Relaxed structures from a DFT study of one Ar atom in amorphous Ga2O3

They can include metastable forms, forms that only their symmetry keeps from distorting, and reference structures, such as a clean host or a free molecule. Many lattices were held, and may come from another functional. Learned potentials proposed many of the starting structures, and made any amorphous part.

A cell of the film with one added Ar (1 Ar, 42 Ga and 63 O atoms), relaxed in r2SCAN+rVV10:
106
Lattice="11.1142 0.0982 0.0598 0.1027 10.4354 0.2634 0.0527 0.2653 10.5203" pbc="T T T"
Ga 11.167 5.565 0.24
O 9.425 6.293 0.338
O 10.279 9.091 0.458
O 5.598 9.76 0.94
Ga 3.793 9.937 0.901
O 0.514 1.84 1.083
O 7.491 8.078 1.138
Ga 10.521 0.402 1.203
Ga 6.727 6.31 1.278
Ga 9.299 7.795 1.323
Ga 2.59 4.775 1.368
O 5.046 6.96 1.654
O 1.097 9.741 1.735
O 0.94 5.6 1.823
O 3.134 3.078 2.035
Ga 2.038 1.638 2.109
O 8.338 2.855 2.225
O 3.326 0.189 2.276
Ga 6.526 9.082 2.536
O 9.39 10.49 2.789
O 6.327 0.436 2.944
O 7.473 5.854 2.901
O 10.218 7.583 2.893
O 3.482 5.318 2.953
O 2.262 7.818 2.976
Ga 7.987 1.295 3.066
Ga 0.762 6.752 3.316
Ga 7.73 4.083 3.385
Ga 3.952 7.091 3.366
Ar 10.805 3.481 3.499
Ga 1.786 9.591 3.548
Ga 4.132 3.671 3.574
O 5.046 8.616 3.632
O 1.376 1.041 3.721
O 5.969 3.509 3.7
O 7.783 8.489 3.815
Ga 4.709 10.448 4.044
Ga 9.614 8.97 4.111
O 4.106 1.816 4.405
Ga 7.645 6.775 4.579
O 0.391 8.877 4.613
O 7.827 1.847 4.888
O 0.685 5.726 4.895
Ga 5.924 2.198 5.094
O 8.396 4.745 5.068
O 3.13 9.822 5.092
O 3.319 6.728 5.192
Ga 2.406 1.362 5.324
O 4.019 4.278 5.409
O 9.243 7.221 5.504
O 9.449 10.068 5.62
O 5.866 0.359 5.663
O 1.76 3.189 5.658
Ga 2.344 5.074 5.684
O 6.27 6.58 5.774
Ga 10.137 5.534 5.858
Ga 3.133 8.25 6.125
Ga 5.455 4.995 6.267
O 0.757 0.825 6.434
Ga 11.204 9.709 6.4
O 6.313 3.345 6.51
Ga 8.234 3.254 6.544
Ga 7.887 10.59 6.456
O 10.065 3.764 6.618
Ga 0.389 2.634 6.732
O 3.293 0.94 7.074
O 1.563 8.437 7.063
O 4.574 8.452 7.243
Ga 9.023 7.788 7.343
O 7.437 8.912 7.268
Ga 4.875 10.245 7.304
O 8.375 1.513 7.398
O 10.475 6.39 7.543
O 2.17 5.532 7.569
Ga 6.214 7.377 7.662
O 10.208 9.109 7.941
O 5.363 5.643 8.013
Ga 0.966 6.968 7.981
O 7.952 6.631 8.276
Ga 2.049 0.909 8.441
O 1.174 2.57 8.433
O 7.937 3.863 8.5
O 5.552 0.318 8.588
O 4.32 3.475 8.833
Ga 2.91 4.633 9.012
Ga 8.027 1.945 9.232
Ga 6.103 4.297 9.163
Ga 10.013 10.272 9.347
Ga 4.839 1.806 9.411
O 0.918 10.225 9.395
Ga 8.638 5.404 9.496
O 5.827 7.915 9.506
O 0.96 7.195 9.826
O 8.173 10.45 9.822
O 9.873 1.635 9.931
O 10.246 4.495 9.865
O 3.21 1.14 10.004
O 6.413 2.521 10.023
Ga 0.187 2.924 9.979
Ga 6.643 9.508 9.969
O 1.607 4.321 10.345
O 3.649 5.723 10.388
O 6.977 5.292 10.532
Ga 4.354 7.388 10.473
O 3.102 8.736 10.615
Ga 1.207 8.889 10.678

A cell of the film with one added Ar (1 Ar, 42 Ga and 63 O atoms), relaxed in r2SCAN+rVV10:
106
Lattice="11.1142 0.0982 0.0598 0.1027 10.4354 0.2634 0.0527 0.2653 10.5203" pbc="T T T"
Ga 0.063 5.468 0.219
O 9.43 6.289 0.333
O 10.29 9.085 0.471
O 5.614 9.81 0.94
Ga 3.807 10.034 0.898
O 7.498 8.086 1.104
Ga 10.487 0.404 1.199
O 0.405 1.887 1.16
Ga 6.744 6.291 1.221
Ga 9.294 7.792 1.316
Ar 5.267 2.744 1.402
Ga 2.57 4.806 1.438
O 5.116 7.052 1.633
O 1.084 9.782 1.756
O 0.924 5.618 1.867
Ga 1.884 1.659 2.227
O 3.299 0.282 2.28
O 8.398 2.861 2.317
O 2.741 3.213 2.424
Ga 6.512 9.074 2.515
O 9.371 10.469 2.787
O 3.679 5.355 2.882
O 7.491 5.847 2.86
O 10.21 7.587 2.884
O 2.269 7.823 2.937
O 6.346 0.434 2.961
Ga 8.012 1.281 3.111
Ga 3.975 7.119 3.345
Ga 7.724 4.096 3.422
Ga 0.754 6.788 3.353
O 5.03 8.65 3.629
Ga 1.782 9.575 3.557
Ga 4.075 3.717 3.698
O 1.287 0.978 3.815
O 7.77 8.484 3.79
O 5.957 3.664 3.937
Ga 4.71 10.474 4.037
Ga 9.604 8.95 4.104
O 4.12 1.825 4.433
Ga 7.64 6.775 4.542
O 0.405 8.795 4.615
O 7.808 1.85 4.913
O 0.66 5.657 4.855
O 8.406 4.757 5.077
O 3.248 6.712 5.146
O 3.135 9.817 5.101
Ga 5.918 2.199 5.163
Ga 2.408 1.351 5.345
O 3.957 4.278 5.506
O 9.245 7.22 5.468
O 9.476 10.075 5.591
O 5.869 0.348 5.661
O 1.732 3.16 5.652
Ga 2.286 5.066 5.737
O 6.261 6.575 5.724
Ga 10.13 5.515 5.829
Ga 3.113 8.215 6.107
Ga 5.477 4.981 6.218
Ga 11.22 9.686 6.387
Ga 7.9 10.577 6.435
O 0.787 0.782 6.503
Ga 8.258 3.252 6.528
O 10.087 3.736 6.542
O 6.313 3.325 6.604
Ga 0.38 2.599 6.743
O 3.332 0.951 7.088
O 1.567 8.425 7.073
O 4.565 8.394 7.209
O 7.441 8.892 7.192
O 8.464 1.492 7.341
Ga 9.021 7.778 7.306
Ga 4.868 10.177 7.263
O 10.465 6.373 7.519
O 2.14 5.544 7.605
Ga 6.222 7.368 7.648
O 10.222 9.075 7.919
O 5.395 5.644 7.968
Ga 0.931 6.98 8.01
O 7.958 6.659 8.282
Ga 2.025 0.882 8.416
O 1.161 2.553 8.446
O 8.052 3.896 8.436
O 4.311 3.524 8.807
O 5.631 10.666 8.817
Ga 6.174 4.277 9.031
Ga 8.107 1.905 9.141
Ga 2.915 4.673 9.055
Ga 4.801 1.8 9.175
Ga 10.045 10.225 9.341
O 0.926 10.191 9.409
Ga 8.682 5.413 9.466
O 5.825 7.916 9.49
O 6.449 2.463 9.684
O 8.196 10.412 9.749
O 3.221 1.171 9.942
O 9.894 1.611 9.916
O 10.293 4.508 9.862
O 0.965 7.198 9.856
Ga 0.21 2.926 10.005
Ga 6.65 9.503 9.979
O 1.644 4.293 10.4
O 3.623 5.77 10.43
O 7.001 5.25 10.484
Ga 4.354 7.428 10.487
O 3.119 8.791 10.656
Ga 1.228 8.891 10.724

A cell of the film with one added Ar (1 Ar, 42 Ga and 63 O atoms), relaxed in r2SCAN+rVV10:
106
Lattice="11.1142 0.0982 0.0598 0.1027 10.4354 0.2634 0.0527 0.2653 10.5203" pbc="T T T"
Ga 0.131 5.303 0.194
O 10.381 8.784 0.416
Ar 8.131 2.431 0.58
O 9.486 5.89 0.704
Ga 4.072 10.018 0.716
O 5.853 9.617 0.755
O 0.571 2.033 1.189
O 7.603 7.84 1.204
Ga 10.64 0.537 1.264
Ga 2.678 4.756 1.335
Ga 9.433 7.564 1.359
Ga 6.729 6.111 1.453
O 5.11 6.932 1.644
O 1.135 9.808 1.674
O 1.021 5.506 1.847
Ga 2.175 1.675 2.019
O 3.31 3.094 1.95
O 3.477 0.239 2.112
Ga 6.609 9.143 2.45
O 9.456 10.464 2.735
O 6.473 0.506 2.867
O 3.564 5.345 2.908
O 2.242 7.821 2.941
O 8.999 2.89 2.965
O 10.251 7.495 2.984
O 7.521 5.794 3.052
Ga 8.196 1.274 3.268
Ga 0.803 6.665 3.309
Ga 3.971 7.141 3.312
Ga 4.242 3.707 3.511
O 5.093 8.665 3.541
Ga 1.797 9.63 3.464
O 1.452 1.095 3.617
O 6.087 3.486 3.669
Ga 7.893 4.081 3.664
O 7.815 8.524 3.766
Ga 4.783 10.494 3.945
Ga 9.654 8.978 4.048
O 4.137 1.853 4.338
Ga 7.633 6.879 4.622
O 0.396 8.985 4.55
O 0.624 5.684 4.903
O 7.767 1.807 5.028
O 3.124 9.863 5.005
Ga 5.917 2.203 5.093
O 3.27 6.746 5.124
Ga 2.421 1.412 5.223
O 4.025 4.31 5.332
O 8.331 4.841 5.323
O 5.801 0.296 5.515
O 9.409 10.152 5.51
O 1.753 3.199 5.59
Ga 2.328 5.069 5.638
O 9.204 7.282 5.586
O 6.169 6.646 5.694
Ga 10.085 5.533 5.917
Ga 2.948 8.279 5.993
Ga 5.436 5.005 6.237
Ga 11.143 9.758 6.333
O 0.814 0.813 6.397
Ga 7.855 10.599 6.395
O 6.245 3.341 6.532
O 10.062 3.707 6.61
Ga 0.414 2.636 6.698
Ga 8.194 3.346 6.766
O 1.4 8.385 6.945
O 3.325 1.053 7.057
O 7.325 8.864 7.138
O 4.351 8.524 7.159
Ga 4.83 10.26 7.18
Ga 8.956 7.832 7.433
O 8.208 1.518 7.477
O 2.05 5.589 7.485
Ga 5.934 7.536 7.458
O 10.316 6.381 7.625
O 10.093 9.246 7.828
O 5.369 5.787 7.925
Ga 0.848 6.981 7.981
Ga 1.943 0.781 8.326
O 7.842 4.431 8.287
O 5.568 0.475 8.381
O 1.188 2.493 8.39
O 4.147 3.695 8.426
Ga 4.481 1.975 8.826
Ga 2.816 4.779 8.949
Ga 7.189 1.256 8.987
Ga 6.08 4.426 9.051
O 8.22 7.297 9.057
O 1.032 9.906 9.239
O 5.648 7.985 9.32
Ga 10.124 10.143 9.43
O 6.077 2.605 9.603
Ga 8.695 5.504 9.584
O 10.31 4.434 9.7
O 3.202 1.101 9.836
O 1.01 7.068 9.828
O 8.219 10.214 9.812
Ga 0.228 2.848 9.948
O 10.26 1.34 10.018
Ga 7.142 8.755 10.002
O 1.662 4.28 10.32
O 3.689 5.728 10.343
O 6.925 5.291 10.541
Ga 4.384 7.395 10.489
Ga 1.291 8.81 10.719
O 3.181 8.752 10.725

A cell of the film with one added Ar (1 Ar, 42 Ga and 63 O atoms), relaxed in r2SCAN+rVV10:
106
Lattice="11.1142 0.0982 0.0598 0.1027 10.4354 0.2634 0.0527 0.2653 10.5203" pbc="T T T"
Ga 0.122 5.319 0.174
O 3.107 8.493 0.241
Ga 1.229 8.568 0.307
O 10.403 8.655 0.543
O 9.484 5.848 0.739
O 5.848 9.553 0.786
Ga 4.078 9.981 0.776
O 7.603 7.822 1.224
O 0.613 2.143 1.308
Ga 2.637 4.758 1.342
Ga 6.685 6.097 1.415
Ga 10.652 0.698 1.539
Ga 9.407 7.476 1.492
O 5.077 6.909 1.663
O 1.093 9.866 1.775
O 3.343 3.105 1.919
O 0.978 5.513 1.853
Ga 2.235 1.664 2.043
O 3.483 0.217 2.156
O 8.602 2.881 2.354
Ga 6.565 9.061 2.484
O 6.349 0.443 2.824
O 3.463 5.36 2.942
O 9.439 10.509 2.9
Ga 7.984 1.311 3.02
O 7.511 5.821 2.998
O 2.203 7.838 2.969
O 10.215 7.483 3.115
Ga 0.791 6.656 3.315
Ga 3.931 7.138 3.335
Ga 4.202 3.724 3.508
Ga 7.852 4.058 3.477
Ga 1.76 9.639 3.544
O 1.462 1.123 3.641
O 6.036 3.511 3.596
O 5.063 8.626 3.58
O 7.805 8.531 3.819
Ga 4.745 10.467 3.99
Ga 9.633 9.02 4.167
O 4.122 1.873 4.348
Ga 7.659 6.831 4.611
O 0.372 9.02 4.656
O 7.77 1.813 4.827
O 0.645 5.717 4.922
O 3.115 9.868 5.017
Ga 5.917 2.248 5.054
O 8.372 4.812 5.141
O 3.299 6.788 5.175
Ga 2.427 1.419 5.259
O 3.995 4.352 5.316
O 5.746 0.32 5.522
O 1.789 3.247 5.58
Ga 2.33 5.125 5.646
O 6.193 6.706 5.694
O 9.171 7.255 5.654
O 9.401 10.08 5.723
Ga 10.11 5.568 5.917
Ga 3.013 8.322 6.057
Ga 5.375 5.121 6.183
Ga 7.739 10.584 6.297
O 0.878 0.86 6.394
O 6.221 3.503 6.381
O 10.065 3.748 6.517
Ga 11.188 9.762 6.471
Ga 8.107 3.458 6.641
Ga 0.497 2.758 6.724
O 1.489 8.435 7.045
O 3.307 1.073 7.084
O 4.413 8.604 7.197
O 7.326 8.883 7.214
O 7.514 1.587 7.276
Ga 4.851 10.362 7.291
O 2.072 5.591 7.512
Ga 5.953 7.559 7.486
Ga 8.986 7.857 7.488
O 10.361 6.373 7.641
Ar 9.844 1.519 7.848
O 5.342 5.804 7.914
Ga 0.86 7.019 8.025
O 10.229 9.133 8.02
O 7.843 4.423 8.247
Ga 1.973 0.84 8.377
O 1.193 2.544 8.463
O 5.426 0.451 8.625
O 4.246 3.676 8.607
Ga 7.121 1.21 9.022
Ga 6.099 4.424 9.039
Ga 2.836 4.777 8.97
O 8.224 7.258 9.079
Ga 4.55 2.021 9.223
O 5.663 7.944 9.363
O 1.016 10.046 9.414
Ga 8.69 5.456 9.616
O 10.291 4.403 9.704
Ga 10.154 10.082 9.673
O 6.245 2.614 9.831
O 8.228 10.203 9.779
O 1.04 7.087 9.863
O 3.15 1.15 10.005
Ga 7.173 8.713 10.011
Ga 0.191 2.829 10.056
O 1.649 4.301 10.329
O 10.13 1.35 10.35
O 3.671 5.74 10.368
O 6.936 5.257 10.532
Ga 4.36 7.401 10.503

A cell of the film (42 Ga and 63 O atoms), relaxed in r2SCAN+rVV10:
105
Lattice="11.1142 0.0982 0.0598 0.1027 10.4354 0.2634 0.0527 0.2653 10.5203" pbc="T T T"
Ga 0.113 5.33 0.229
Ga 1.196 8.571 0.241
O 10.342 8.857 0.46
O 9.479 5.94 0.729
O 5.791 9.566 0.757
Ga 4.015 9.95 0.815
O 0.528 2 1.185
O 7.575 7.853 1.214
Ga 10.559 0.534 1.252
Ga 2.631 4.757 1.385
Ga 9.409 7.604 1.385
Ga 6.713 6.114 1.466
O 5.086 6.917 1.678
O 1.068 9.815 1.729
O 0.973 5.507 1.899
O 3.259 3.081 1.987
Ga 2.111 1.671 2.064
O 3.395 0.205 2.173
O 8.525 2.904 2.34
Ga 6.533 9.082 2.455
O 9.377 10.501 2.738
O 6.295 0.466 2.787
Ga 7.957 1.31 2.983
O 3.509 5.33 2.967
O 10.219 7.542 3.017
O 2.219 7.818 2.961
O 7.514 5.822 3.065
Ga 0.769 6.69 3.351
Ga 3.93 7.117 3.363
Ga 7.855 4.05 3.541
Ga 1.772 9.629 3.5
Ga 4.181 3.687 3.566
O 5.053 8.629 3.586
O 1.408 1.104 3.669
O 6.024 3.537 3.704
O 7.787 8.579 3.793
Ga 9.643 9.061 4.043
Ga 4.718 10.469 3.988
O 4.117 1.843 4.374
Ga 7.616 6.918 4.603
O 0.391 8.961 4.595
O 7.78 1.756 4.811
O 0.627 5.692 4.937
O 3.095 9.853 5.017
Ga 5.94 2.206 5.072
O 8.429 4.66 5.212
O 3.263 6.756 5.184
Ga 2.399 1.397 5.276
O 4.007 4.301 5.398
O 5.815 0.322 5.545
O 1.742 3.202 5.635
O 9.142 7.191 5.632
O 9.435 10.07 5.591
Ga 2.321 5.076 5.689
O 6.201 6.609 5.711
Ga 10.093 5.524 5.939
Ga 2.99 8.302 6.056
Ga 5.46 4.981 6.244
Ga 7.85 10.609 6.308
O 0.777 0.825 6.429
Ga 11.168 9.738 6.39
O 6.283 3.321 6.522
Ga 8.223 3.393 6.744
O 10.097 3.755 6.737
Ga 0.417 2.635 6.756
O 3.285 0.999 7.048
O 1.456 8.402 7.034
O 7.334 8.87 7.148
O 4.423 8.589 7.161
Ga 4.876 10.342 7.266
O 8.246 1.539 7.369
Ga 5.95 7.525 7.466
Ga 8.963 7.84 7.458
O 2.087 5.557 7.559
O 10.348 6.406 7.638
O 5.35 5.766 7.931
O 10.155 9.203 7.904
Ga 0.874 6.972 8.026
O 7.845 4.469 8.269
O 5.66 0.591 8.426
Ga 2.02 0.838 8.399
O 1.186 2.508 8.461
O 4.293 3.642 8.729
Ga 7.37 1.317 8.972
Ga 2.854 4.727 9.016
Ga 6.124 4.434 9.096
O 8.199 7.29 9.066
Ga 4.715 1.97 9.249
O 5.628 7.96 9.335
O 1.008 10.062 9.367
Ga 10.121 10.191 9.446
Ga 8.687 5.51 9.623
O 10.281 4.466 9.742
O 6.391 2.614 9.838
O 8.218 10.188 9.782
O 3.261 1.099 9.929
O 0.973 7.11 9.876
Ga 0.148 2.86 9.978
Ga 7.121 8.754 9.992
O 10.027 1.44 10.056
O 1.634 4.291 10.362
O 3.65 5.739 10.405
Ga 4.366 7.392 10.516
O 6.946 5.288 10.573
O 3.133 8.733 10.741

A cell of the film with one added Ar (1 Ar, 42 Ga and 63 O atoms), relaxed in r2SCAN+rVV10:
106
Lattice="10.7767 0.0736 0.2596 0.0737 10.7479 0.222 0.2595 0.2242 10.6648" pbc="T T T"
Ga 5.151 0.134 0.203
Ga 2.926 7.827 0.249
O 7.629 2.386 0.362
Ga 7.181 7.003 0.451
O 1.871 3.044 0.804
O 5.485 6.405 0.823
O 10.197 9.246 0.866
Ga 8.308 9.884 1.333
Ga 10.004 5.464 1.361
Ar 1.746 0.053 1.528
O 5.21 3.579 1.619
O 6.492 10.301 1.689
Ga 8.7 2.358 1.837
O 9.969 3.713 1.878
O 2.189 7.945 1.923
O 7.855 8.055 1.862
Ga 0.361 8.354 1.926
O 4.279 0.66 1.981
O 8.974 0.542 2.142
Ga 0.91 3.105 2.349
Ga 5.259 5.298 2.271
O 10.417 6.772 2.562
Ga 4.368 2.332 2.734
O 5.08 8.198 3.044
Ga 5.208 10.062 3.131
O 3.793 5.69 3.249
O 0.331 1.64 3.342
O 7.851 2.965 3.376
O 0.939 4.612 3.434
O 6.72 5.749 3.372
Ga 6.857 7.628 3.377
Ga 3.282 7.533 3.479
O 2.775 2.817 3.574
O 10.723 9.36 3.704
Ga 9.864 0.293 3.781
Ga 2.601 4.599 4.236
O 5.403 2.251 4.302
Ga 7.873 4.563 4.294
Ga 10.86 6.231 4.337
O 2.752 9.151 4.287
O 1.86 6.69 4.581
O 8.287 0.48 4.8
O 9.124 5.755 4.776
O 7.668 8.371 4.83
Ga 1.482 1.593 4.866
Ga 7.231 2.022 4.974
Ga 0.958 8.949 5.029
O 5.323 10.203 4.97
O 2.918 0.619 5.467
O 0.317 10.753 5.485
Ga 4.62 1.242 5.665
O 0.818 3.008 5.782
O 10.482 7.619 5.76
O 7.68 3.605 5.871
Ga 8.709 7.241 5.933
O 4.222 7.469 5.916
O 2.984 4.815 6.022
Ga 3.669 9.392 5.962
Ga 7.138 9.953 5.959
O 6.394 0.951 6.434
Ga 2.578 6.671 6.36
O 1.901 8.624 6.667
O 5.643 5.019 6.911
Ga 9.969 0.234 6.988
Ga 5.746 6.923 6.982
O 6.319 8.727 7.071
Ga 4.114 4.065 7.25
O 7.651 6.404 7.154
O 8.642 9.793 7.208
O 4.378 2.269 7.252
Ga 10.774 3.38 7.587
Ga 7.397 4.471 7.596
O 4.141 10.01 7.736
O 9.764 1.81 7.87
O 1.655 6.408 7.941
Ga 5.833 1.562 8.225
O 9.374 4.543 8.163
Ga 0.91 8.15 8.225
O 7.276 2.704 8.508
O 10.821 9.988 8.614
O 1.259 3.651 8.651
O 4.912 7.325 8.679
O 9.9 7.642 8.768
Ga 5.67 9.065 8.776
Ga 8.76 9.151 8.935
O 3.764 4.565 8.966
Ga 3.035 10.232 9.138
Ga 9.735 5.905 9.323
O 6.262 10.735 9.346
O 1.818 0.775 9.418
Ga 2.092 5.282 9.41
Ga 8.718 1.879 9.476
O 6.497 4.919 9.56
O 7.3 8.34 9.702
O 1.984 8.753 9.655
Ga 4.903 5.867 9.803
Ga 1.367 2.485 10.049
O 5.107 2.033 10.075
O 8.799 10.707 10.142
O 0.461 5.744 10.211
Ga 10.928 10.794 10.303
O 10.401 1.855 10.53
Ga 6.277 3.385 10.543
O 4.286 9.592 10.529
O 3.24 6.265 10.661
O 8.736 5.936 10.95

A cell of the film with one added Ar (1 Ar, 42 Ga and 63 O atoms), relaxed in r2SCAN+rVV10:
106
Lattice="10.7767 0.0736 0.2596 0.0737 10.7479 0.222 0.2595 0.2242 10.6648" pbc="T T T"
Ga 5.087 0.175 0.291
O 10.491 1.596 0.444
Ga 7.094 7.089 0.598
O 5.364 6.477 0.772
O 10.271 9.287 0.938
Ga 9.031 2.358 1.402
O 2.212 2.808 1.395
Ga 9.949 5.631 1.378
Ga 8.304 9.84 1.388
O 5.004 3.521 1.512
O 10.227 3.78 1.676
O 2.49 8.323 1.834
Ga 0.639 8.431 1.81
O 6.573 10.732 1.8
O 3.909 0.442 1.858
Ga 5.031 5.252 2.116
O 0.411 6.632 2.052
O 7.694 8.146 2.067
O 8.898 0.572 2.212
Ga 3.873 2.246 2.402
Ga 0.767 3.11 2.56
O 7.886 2.854 2.949
O 4.97 8.162 3.039
Ga 7.044 1.113 3.119
O 3.555 5.645 3.12
O 6.446 5.623 3.229
O 9.121 5.686 3.203
Ga 3.187 7.508 3.404
Ga 4.419 9.943 3.381
O 0.354 1.547 3.455
Ga 6.651 7.498 3.522
O 10.794 9.254 3.641
O 5.377 1.85 3.707
Ga 7.862 4.507 3.843
O 0.814 4.438 3.88
O 2.845 2.732 3.954
Ga 9.936 10.886 4.047
Ga 10.739 6.194 4.071
Ga 2.615 4.548 4.277
O 2.833 9.233 4.25
O 1.755 6.926 4.551
O 8.043 10.676 4.586
Ga 1.524 1.466 4.954
Ga 0.857 8.742 4.999
O 5.254 10.113 5.042
O 7.109 7.541 5.285
Ga 4.744 1.324 5.397
O 3.008 0.584 5.528
O 10.174 7.268 5.514
O 0.218 10.549 5.464
Ar 8.819 2.285 5.741
O 8.164 4.825 5.651
O 2.983 4.949 5.997
Ga 8.56 6.6 6.035
O 4.2 7.605 6.024
Ga 3.652 9.483 6.061
Ga 7.221 10.227 6.194
O 6.252 1.003 6.444
Ga 2.554 6.761 6.35
O 0.713 2.111 6.502
O 1.815 8.625 6.633
O 5.815 5.251 6.894
Ga 5.85 7.184 6.881
O 4.343 2.492 6.95
Ga 4.262 4.285 7.142
Ga 10.411 0.523 7.192
O 6.662 8.905 7.366
O 8.81 10.34 7.404
Ga 7.449 4.598 7.765
O 7.997 6.467 7.818
O 1.586 6.42 7.886
O 4.134 10.094 7.875
Ga 5.587 1.663 8.097
O 7.128 2.777 8.249
Ga 10.811 3.238 8.181
O 9.5 4.515 8.27
Ga 0.97 8.175 8.328
O 0.729 10.236 8.433
O 9.825 1.706 8.577
O 5.015 7.412 8.639
O 3.747 4.718 8.819
O 9.944 7.962 8.79
Ga 8.541 9.187 8.82
Ga 5.641 9.203 8.947
Ga 2.705 10.311 8.968
O 6.429 0.279 9.135
O 1.413 3.554 9.104
Ga 9.556 6.139 9.212
Ga 8.105 1.467 9.255
Ga 2.027 5.389 9.417
O 6.468 4.88 9.614
Ga 4.915 5.914 9.696
O 2.192 8.645 9.651
O 7.247 8.541 9.937
O 2.091 0.664 10.049
O 4.967 2.051 10.043
O 0.339 5.905 10.096
O 8.924 10.597 10.227
Ga 10.9 10.941 10.44
Ga 1.709 2.395 10.505
O 4.618 9.542 10.535
Ga 6.222 3.349 10.567
O 3.249 6.256 10.66
O 7.885 2.515 10.832
O 8.685 6.118 10.936
Ga 3.464 8.071 10.877

A cell of the film with one added Ar (1 Ar, 42 Ga and 63 O atoms), relaxed in r2SCAN+rVV10:
106
Lattice="10.7767 0.0736 0.2596 0.0737 10.7479 0.222 0.2595 0.2242 10.6648" pbc="T T T"
O 7.649 2.275 0.447
Ga 5.03 10.764 0.419
Ga 7.15 7.078 0.53
O 2.019 2.764 0.842
O 5.484 6.383 0.905
O 10.155 9.254 0.966
Ga 10.109 5.42 1.181
Ga 8.203 9.906 1.401
O 4.979 3.69 1.468
Ga 3.723 2.284 1.612
O 10.146 3.629 1.698
Ar 7.509 4.567 1.724
O 6.375 10.375 1.701
O 3.881 0.412 1.833
Ga 8.78 2.312 1.937
O 2.177 8.03 1.861
O 7.772 8.084 1.994
Ga 0.349 8.332 1.956
O 8.938 0.498 2.226
Ga 0.949 2.978 2.361
Ga 5.155 5.29 2.386
O 10.498 6.659 2.458
O 5.038 8.233 3.053
Ga 5.054 10.126 3.107
O 0.466 1.434 3.226
O 3.637 5.757 3.251
O 2.859 2.707 3.361
O 1.045 4.479 3.442
Ga 3.236 7.615 3.428
Ga 6.761 7.662 3.533
O 8.347 3.033 3.643
Ga 9.903 0.204 3.825
O 6.516 5.797 3.769
O 10.667 9.214 3.786
Ga 0.141 5.963 3.909
Ga 2.757 4.37 4.167
O 5.688 2.424 4.283
O 2.774 9.214 4.257
Ga 7.88 4.663 4.543
O 1.592 6.909 4.583
Ga 1.499 1.484 4.848
O 8.399 0.478 4.903
O 9.241 5.907 4.872
O 7.707 8.403 4.922
O 5.349 10.255 4.925
Ga 7.377 2.068 5.026
Ga 0.993 8.882 5.057
O 3.024 0.681 5.429
Ga 4.713 1.399 5.411
O 0.36 10.736 5.498
O 0.808 2.91 5.759
O 3.027 4.823 5.916
O 4.261 7.473 5.854
Ga 3.731 9.464 5.93
Ga 7.164 9.976 5.993
O 7.807 3.633 6.062
Ga 8.815 7.363 6.064
Ga 2.598 6.694 6.273
O 6.439 0.939 6.397
O 10.449 8.057 6.394
O 2.066 8.646 6.647
O 5.719 5.063 6.879
Ga 9.981 0.251 7.001
Ga 5.772 6.96 6.98
O 6.288 8.779 7.127
O 4.431 2.301 7.159
Ga 4.199 4.097 7.159
O 7.715 6.474 7.238
O 8.574 9.934 7.362
Ga 10.767 3.347 7.577
Ga 7.408 4.532 7.719
O 4.103 10.05 7.744
O 1.532 6.356 7.758
O 9.66 1.849 7.863
Ga 0.761 8.201 7.954
Ga 5.835 1.477 8.059
O 9.41 4.566 8.193
O 0.331 10.122 8.291
O 1.345 3.514 8.608
O 7.147 2.652 8.681
O 4.885 7.259 8.656
Ga 5.51 9.067 8.818
O 3.811 4.571 8.878
O 9.864 7.85 8.941
Ga 8.546 9.165 8.994
Ga 2.851 10.104 9.028
Ga 2.124 5.283 9.207
Ga 9.777 6.048 9.189
O 6.135 10.803 9.384
Ga 8.72 1.815 9.528
O 1.884 8.592 9.54
O 6.547 4.91 9.586
O 7.117 8.404 9.799
O 1.944 0.579 9.85
Ga 4.927 5.847 9.851
Ga 1.413 2.354 10.007
O 0.514 5.648 10.037
O 8.789 10.654 10.185
O 4.249 9.427 10.41
Ga 10.948 10.69 10.354
O 10.441 1.775 10.5
O 4.88 2.062 10.45
Ga 6.291 3.283 10.479
O 3.205 6.181 10.626
O 8.906 6.282 10.823
Ga 3.08 7.974 10.824
